First-principles data

Compound  Symmetry  Functional  Heat of formation [eV atom⁻¹]
Ni2AlSi3  Pn-3m  PBE  -0.45